| Crystal | Symmetry | Case | Functional | Result |
|---|---|---|---|---|
| Cu<sub>3</sub>AsS<sub>4</sub> | #215 | - | r2SCAN | electronic density of states near the Fermi level (within about 0.4 eV) 0.348 states/eV per atom |
| anti-CdI2-type dititanium oxide | #164 | substitutional sulfur on the oxygen site (SO), 1 in 9 | LDA | electronic density of states near the Fermi level (within about 0.4 eV) 0.485 states/eV per atom |
| SrPt2In2 | P-1 | - | HSE06 | electronic density of states near the Fermi level (within about 0.4 eV) 0.399 states/eV per atom |
| HfIrRh2 | P4/mmm | Co substituting for Rh, 1 in 16 | PBEsol | electronic density of states near the Fermi level (within about 0.4 eV) 0.882 states/eV per atom; spin polarisation of the electronic states near the Fermi level -2.06 % |